Formula, Space group, System, Theory, Remark, Result
ordered Hf0.5Zr0.5O2, Pc, "complex formed by the O self-interstitial and a W substitutional on Hf, polar orthorhombic phase, Hf and Zr in alternate (001) planes, charge +1, spin 1/2, about C1 symmetry, nucleus: O with 2 Zr at 2.02 to 2.16 Å and 1 Hf at 2.09 Å, 2.48 Å from the atom with the most spin", HSE06, this charge is never the stable one, isotropic ¹⁷O hyperfine coupling a -4.85 MHz; axial ¹⁷O hyperfine coupling b (A∥ = a + 2b) -4.27 MHz; quadrupole coupling eQVzz/h of ¹⁷O 2.21 MHz; field-gradient asymmetry η 0.43; net spin on the atom (in its Voronoi cell) 0.022 electrons; net s spin on the atom (in its PAW sphere) 0.001 electrons
α-Al2O3, R-3c, "complex formed by a Zn substitutional on Al and a Zn substitutional on Al, charge +1, spin 3/2, about C1 symmetry, nucleus: O with 3 Al at 1.85 to 1.97 Å and 1 Zn at 2.07 Å, 2.69 Å from the atom with the most spin", HSE06, the ground state is unsure, isotropic ¹⁷O hyperfine coupling a -8.93 MHz; axial ¹⁷O hyperfine coupling b (A∥ = a + 2b) -11.7 MHz; quadrupole coupling eQVzz/h of ¹⁷O -4.01 MHz; field-gradient asymmetry η 0.81; net spin on the atom (in its Voronoi cell) 0.212 electrons; net s spin on the atom (in its PAW sphere) 0.005 electrons
monoclinic ZrO2, -, "Ag substitutional on Zr, charge +2, spin 1/2, about C1 symmetry, nucleus: O with 1 Ag at 2.02 Å and 2 Zr at 2.18 to 2.26 Å, 2.63 Å from the atom with the most spin", DD-PBE0 on HSE06 geometries, "a lower, rearranged state exists", isotropic ¹⁷O hyperfine coupling a -7.16 MHz; axial ¹⁷O hyperfine coupling b (A∥ = a + 2b) -8.43 MHz; quadrupole coupling eQVzz/h of ¹⁷O -11.6 MHz; net spin on the atom (in its Voronoi cell) 0.050 electrons
baddeleyite-type HfO2, -, "complex formed by a Zr substitutional on Hf and a Ti substitutional on Hf, charge -2, spin 1, about C1 symmetry, nucleus: O with 3 Hf at 2.10 to 2.19 Å and 1 Ti at 2.25 Å, 2.25 Å from the atom with the most spin", r2SCAN on HSE06 geometries, in a test radical the isotropic part was over 25% off the all-electron value, isotropic ¹⁷O hyperfine coupling a -0.06 MHz; axial ¹⁷O hyperfine coupling b (A∥ = a + 2b) -1.02 MHz